bare (0001) face of ruthenium, (cyclopentadienyl)trimethoxohafnium adsorbed on a full inhibitor layer of (dimethylamino)trimethylsilane (bound by SiMe3(NMe2) → SiC5H14N* + ½ H2; 1.9 per nm²), less one molecule per cell,, A = 1.57 nm² per cell; transition-state theory on r2SCAN+rVV10 (remark: not checked against measurements; with estimated vibrations); Arrhenius activation energy of molecular desorption (250 °C) 2.53 eV; log10 of the prefactor of molecular desorption in s⁻¹ (250 °C) 23.1; log10 of the rate constant of molecular desorption in s⁻¹ (150 °C) -7.1; log10 of the rate constant of molecular desorption in s⁻¹ (250 °C) -1.3; log10 of the rate constant of molecular desorption in s⁻¹ (350 °C) 2.6
Cu(110) with one top-layer Cu atom replaced by Ni; r2SCAN+rVV10 on rescaled rev-vdW-DF2 geometries (remark: the same calculation in rev-vdW-DF2 missed its lab check on pure metals); substitution energy (Ni taken from ferromagnetic solid Ni, Cu returned to solid Cu) 0.49 eV; segregation energy (from the like site 3.7 Å deep, negative if this site is favored) 0.48 eV